First-principles data

Mg2Zn2Mo5N9 (R3m, rhombohedral) / PBEsol, Reuss's bound at 300 K / Reuss bulk modulus at 300 K by PBEsol 259.4 GPa
CaZn2P2 (P-3m1, trigonal) / GW (G0W0 from r²SCAN) / calculated band gap 1.8 eV
CaAl2Si2 (P-3m1, trigonal) / r2SCAN / density 2.37 g/cm³ / energy above competing phases -69 meV/atom / cohesive energy 4.08 eV/atom / states at Fermi level 0.09 per eV per atom
TiGe2O6 (P312), no spin / r²SCAN+rVV10 / volume 9 Å³/atom
Pt3C2O2 (P-31m, trigonal) / r²SCAN+rVV10 / formation energy -0.3 eV/atom
TlLuF6 (R-3, rhombohedral) / HSE06 / calculated band gap 5.8 eV
Li2MgSiO4 (P21/c) / Boltzmann equation in r²SCAN / share of the lattice thermal conductivity that is tunnelling between modes at 300 K by the Boltzmann equation in r2SCAN 6 % / mean lattice thermal conductivity in r2SCAN at 300 K 10.73 W/(m K) / ratio of the best direction's lattice thermal conductivity to the worst's at 300 K by the Boltzmann equation in r2SCAN 1.19 / lattice thermal conductivity in its worst direction at 300 K by the Boltzmann equation in r2SCAN 9.56 W/(m K) / mean width of the phonons, as a share of their frequency, at 300 K by the Boltzmann equation in r2SCAN 1.6 %
Y2Rh3Ga (R-3m, rhombohedral) / r²SCAN+rVV10 / net magnetic moment 0.0 μB/atom